First-principles data

## Ti$_{5}$Se$_{4}$ (space group I4/m)
HISS results
density of states within about 0.4 eV of the Fermi level: 0.479 states/eV per atom

## GaAlSe$_{3}$ (space group Cmc2$_{1}$), atomically thin sheet, 1L
HISS+SOC results
computed band gap: 3.21 eV

## L21 FeCo$_{2}$Ga, Cd replacing Ga (CdGa), sublattice concentration 1/8
DFT (PBEsol) results
density of states within about 0.4 eV of the Fermi level: 0.495 states/eV per atom
spin polarisation near the Fermi level: -6.43 %
net spin moment of the cell: 39.44 μB
largest spin moment on one atom: 2.776 μB

## Li2TaO3 (space group C2/m), (010) surface, 13.2 Å film
DFT (PBEsol) results
electron affinity: 3.10 eV

## Mg$_{8}$Bi (100) surface (space group I4/mmm), 19.4 Å thick film
r²SCAN+SOC results
computed band gap: 0.00 eV

## Rh2Pd (space group P-3m1), neutral Rh vacancy, 27-atom cell
r²SCAN+SOC results
density of states within about 0.4 eV of the Fermi level: 1.507 states/eV per atom

## Ba$_{2}$LaTi$_{3}$O$_{9}$ (space group P2/m), Hf replacing Ti (HfTi) (site 2 of 2), sublattice concentration 1/6
r2SCAN meta-GGA results
remark: doubtful
substitution energy: -0.53 eV

## BaMg$_{2}$Ag$_{2}$Ga$_{2}$ (space group R-3m)
PET-MAD-S 1.6 (machine-learned potential) results
volume: 23.1 Å³ per atom

## ZrTiC$_{2}$ (11-20) surface (space group R-3m), 6.4 Å thick film
HSE06 hybrid DFT results
computed band gap: 0.00 eV

## TiAuCuIn (110) surface (space group F-43m), 4.5 Å thick film
MACE-MPA-0 (machine-learned potential) results
surface energy: 0.79 J/m²

## La$_{2}$Pd$_{2}$SiAs (11-20) surface (space group P-6m2), 10.7 Å thick film
optPBE-vdW results
density of states within about 0.2 eV of the Fermi level: 0.664 states/eV per atom

## Ti$_{2}$TaMo$_{3}$ (110) surface (space group P4mm), 8.9 Å thick film
BEEF-vdW results
computed band gap: 0.00 eV

## LaCu2Sb2 (space group Cmme), As substituting for Sb (5-fold site), 1 in 12
HSE06 hybrid DFT results
remark: doubtful: it includes the strain energy of another functional's geometry
substitution energy: -0.24 eV

## antiferroelectric sodium cyanide (001) surface, 4.9 Å thick film
HISS results
computed band gap: 7.19 eV

## Ag$_{3}$VSe$_{4}$ (space group P-43m)
DFT (PBEsol) results
remark: doubtful
mean electron effective mass: 3.63 electron masses

## La4Ti3O12 (space group R-3), Fe substituting for Ti (site 2 of 2), 1 in 6
DFT (PBEsol) results
net spin moment of the cell: 4 μB
largest spin moment on one atom: 2.997 μB

## HfFeGe (100) surface (space group P4/nmm), 9.6 Å thick film
vdW-DF-cx results
net magnetic moment: 0.18 μB per atom

## PbSnS$_{2}$ (010) surface (space group C2/m), 4.1 Å thick film
DFT-LDA results
remark: doubtful: it includes the strain energy of another functional's geometry
surface energy: 0.32 J/m²

## zirconium vanadate (space group Pa-3)
vdW-DF2 results
computed widest gap near the Fermi level: 2.591 eV
computed gap between filled and empty levels: 2.591 eV
measured: optical gap = 2.05 eV (ceramic, 298 K, UV-vis absorption)

## Hf2Pt9Sb (space group P4/mmm)
r2SCAN meta-GGA results
density of states within about 0.4 eV of the Fermi level: 0.369 states/eV per atom

## Ti$_{4}$Mo$_{4}$C$_{3}$N$_{5}$ (space group P3m1), B replacing N (BN) (site 3 of 5), 6.67% B-doped
HSE06 hybrid DFT results
density of states within about 0.4 eV of the Fermi level: 0.395 states/eV per atom

## Hf$_{3}$Ti$_{2}$In, (010) slab, ~13 Å slab cut parallel to {110} of the tetragonal parent structure, with Zr occupying the outermost Ti sites
optPBE-vdW results
net magnetic moment: 0.06 μB per atom

## RuPdGeSi (100) surface (space group Pmn2$_{1}$), 9.4 Å thick film
rev-vdW-DF2 results
work function: 4.87 eV

## La2CuIn7 (space group P4mm), neutral In vacancy (site 3 of 5), 30-atom cell, from the pure elements
PET-MAD-S 1.6 (machine-learned potential) results
formation energy: -0.17 eV